DFT results

Hf2ZrZn6 (P6/mmm)
functional: r2SCAN meta-GGA
width of hyperbolic range: 0.00 eV
mean interband ε2 from 800 to 2500 nm: 19

LaYCu4 (Immm)
functional: r2SCAN meta-GGA
width of hyperbolic range: 0.00 eV
mean interband ε2 from 800 to 2500 nm: 51

BaMg2Al (Cmcm)
functional: r2SCAN meta-GGA
width of hyperbolic range: 0.00 eV
mean interband ε2 from 800 to 2500 nm: 27

CaMgIn4 (Immm)
functional: r2SCAN meta-GGA
width of hyperbolic range: 0.00 eV
mean interband ε2 from 800 to 2500 nm: 39

SrPdSn (C2/m)
functional: r2SCAN meta-GGA
width of hyperbolic range: 0.00 eV
mean interband ε2 from 800 to 2500 nm: 26

Zr2TaCu6 (P6/mmm)
functional: r2SCAN meta-GGA
width of hyperbolic range: 0.00 eV
mean interband ε2 from 800 to 2500 nm: 31

Y2Ir2Ga (Immm)
functional: r2SCAN meta-GGA
width of hyperbolic range: 0.00 eV
mean interband ε2 from 800 to 2500 nm: 32

Ca3Ru (Pnma)
functional: r2SCAN meta-GGA
width of hyperbolic range: 0.00 eV
mean interband ε2 from 800 to 2500 nm: 31

CaMgAuAl (C2/m)
functional: r2SCAN meta-GGA
width of hyperbolic range: 0.00 eV
mean interband ε2 from 800 to 2500 nm: 38

Y2MgCu9 (R-3m)
functional: r2SCAN meta-GGA
width of hyperbolic range: 0.00 eV
mean interband ε2 from 800 to 2500 nm: 58

YRhAl11 (C2/m)
functional: r2SCAN meta-GGA
width of hyperbolic range: 0.00 eV
mean interband ε2 from 800 to 2500 nm: 80

Sc2PdZn3 (Fmmm)
functional: r2SCAN meta-GGA
width of hyperbolic range: 0.00 eV
mean interband ε2 from 800 to 2500 nm: 41

NiAuSn4 (P21/c)
functional: r2SCAN meta-GGA
width of hyperbolic range: 0.00 eV
mean interband ε2 from 800 to 2500 nm: 64

Ca4Rh9Ga5 (R-3m)
functional: r2SCAN meta-GGA
width of hyperbolic range: 0.00 eV
mean interband ε2 from 800 to 2500 nm: 47

BaPtGa2 (Cmcm)
functional: r2SCAN meta-GGA
width of hyperbolic range: 0.00 eV
mean interband ε2 from 800 to 2500 nm: 29

Y3Rh2Ag (P4/mmm)
functional: r2SCAN meta-GGA
width of hyperbolic range: 0.00 eV
mean interband ε2 from 800 to 2500 nm: 26

La2PtCu4Ge3 (P-4m2)
functional: r2SCAN meta-GGA
width of hyperbolic range: 0.00 eV
mean interband ε2 from 800 to 2500 nm: 36

Ca2Pd (I4/mcm)
functional: r2SCAN meta-GGA
width of hyperbolic range: 0.00 eV
mean interband ε2 from 800 to 2500 nm: 35

ScSn3 (Cmcm)
functional: r2SCAN meta-GGA
width of hyperbolic range: 0.00 eV
mean interband ε2 from 800 to 2500 nm: 56

Mg5Pd2Ag (Pbam)
functional: r2SCAN meta-GGA
width of hyperbolic range: 0.00 eV
mean interband ε2 from 800 to 2500 nm: 31

AgGa8Al2 (P4/mmm)
functional: r2SCAN meta-GGA
width of hyperbolic range: 0.00 eV
mean interband ε2 from 800 to 2500 nm: 95

LaNi6Ge4 (P-6m2)
functional: r2SCAN meta-GGA
width of hyperbolic range: 0.00 eV
mean interband ε2 from 800 to 2500 nm: 34

Ca3Mg2Al9 (Immm)
functional: r2SCAN meta-GGA
width of hyperbolic range: 0.00 eV
mean interband ε2 from 800 to 2500 nm: 35

AuSn4Te2Se (P2/m)
functional: r²SCAN+rVV10
width of hyperbolic range: 0.00 eV
mean interband ε2 from 800 to 2500 nm: 46